Calculated properties

- first transition state in the aqueous cleavage of the Ge-O bond of Ge(GeH3)2(OH)-OGeH3 (a cluster model of germanium's native oxide) by HCl, 3 further explicit waters, etchant at 1 mol/L, its parts already together, associative path; at this point: Ge-Cl forms and H transfer: ωB97M-V/SMD//B3LYP-D4 Ge-O Wiberg bond order (bond to the leaving group) 0.58, intrinsic atomic orbital charge on the central Ge 0.86 e, intrinsic atomic orbital charge on the leaving O -0.84 e, Ge-Cl Wiberg bond order (forming bond) 0.17